Computed values

compound  space group  theory  computed E_g (direct) [eV]
Hf3Pd3Sb4  I-43d  HSE  1.26